{"compound": "hydroxylated α-cristobalite SiO2(101) with 4.9 single silanols per nm²", "system": "reaction O-SbCl2* + H → O-SbCl* + HCl (ligand's removal by a hydrogen atom; following O-H* + SbCl3 → O-SbCl2* + HCl; the grafted Sb is bonded to one O of the surface), 1.63 nm² supercell", "method": "r2SCAN+rVV10", "H-Cl distance at the transition state (a bond that the reaction forms) [Å]": 1.79, "Sb-Cl distance at the transition state (a bond that the reaction breaks) [Å]": 2.52, "lower bound on the transition state's imaginary frequency [cm-1]": 415}